* HgBi2 (P-3m1): AM05 density of electronic states g(E) within roughly 0.4 eV on either side of the Fermi level 0.419 states/eV per atom, ω_max(Γ) of the simulation cell 102.4 1/cm
* Pd3Cu (Pm-3m): optPBE-vdW density of electronic states g(E) within roughly 0.4 eV on either side of the Fermi level 1.027 states/eV per atom
* La5YAu4Cd2 (I4mm): DFT-PBEsol density of electronic states g(E) within roughly 0.4 eV on either side of the Fermi level 0.936 states/eV per atom, modulus of rigidity (Hill average) 18.31 GPa, VRH Young's modulus 50.31 GPa, C11 101.8 GPa, C12 43.92 GPa, C13 57.52 GPa
* YSn (P21/m): DFT (LDA) density of electronic states g(E) within roughly 0.4 eV on either side of the Fermi level 0.539 states/eV per atom
* NbCu2 (P6/mmm): BLYP density of electronic states g(E) within roughly 0.4 eV on either side of the Fermi level 0.390 states/eV per atom
* VSi5C6 (P3m1): MS-B86bl density of electronic states g(E) within roughly 0.4 eV on either side of the Fermi level 0.128 states/eV per atom, spin polarization near EF 57.06 %, maximum spin magnetic moment on a single atom 0.921 Bohr magnetons
* Ta3C2P (P63/mmc): HSE12s density of electronic states g(E) within roughly 0.4 eV on either side of the Fermi level 0.273 states/eV per atom
* SrCaPtAu (C2): DFT (LDA) density of electronic states g(E) within roughly 0.4 eV on either side of the Fermi level 0.383 states/eV per atom
* Nb4V2Cu3Au (Amm2): DFT-PBEsol (remark: doubtful: it relaxed to a cell whose proportions differ from the given one's by over 8%) density of electronic states g(E) within roughly 0.4 eV on either side of the Fermi level 0.685 states/eV per atom, modulus of rigidity (Hill average) 57.17 GPa, VRH Young's modulus 155.7 GPa, excess enthalpy over a mechanical mixture of I4/mmm Nb2VAu2 and I4/mmm Nb2VCu2 -1.656 meV/atom, isotropic Poisson ratio (VRH) 0.362, longitudinal acoustic velocity (polycrystalline average) 5.240 km/s
* Ti2Cd (Fmmm): DFT-PBEsol density of electronic states g(E) within roughly 0.4 eV on either side of the Fermi level 0.768 states/eV per atom
* CrCo2In (I4/mmm): DFT-HSE06 density of electronic states g(E) within roughly 0.4 eV on either side of the Fermi level 0.369 states/eV per atom, spin polarization near EF 7.91 %, maximum spin magnetic moment on a single atom 3.733 Bohr magnetons
* TiNbC (Cm): DFT-PBEsol density of electronic states g(E) within roughly 0.4 eV on either side of the Fermi level 0.698 states/eV per atom
* Cu4Ge2SeSTe4 (Cm): OFR2 density of electronic states g(E) within roughly 0.4 eV on either side of the Fermi level 0.312 states/eV per atom
* Sc3RuLi2 (P4/mmm): optB88-vdW density of electronic states g(E) within roughly 0.4 eV on either side of the Fermi level 0.957 states/eV per atom, maximum spin magnetic moment on a single atom 0.000 Bohr magnetons
* SrCaAu2Sb2 (Cm): DFT (LDA) density of electronic states g(E) within roughly 0.4 eV on either side of the Fermi level 0.305 states/eV per atom
* Nb10CoRh (C2/m), biaxial ε∥ = +3%, (100) plane: WC density of electronic states g(E) within roughly 0.4 eV on either side of the Fermi level 0.989 states/eV per atom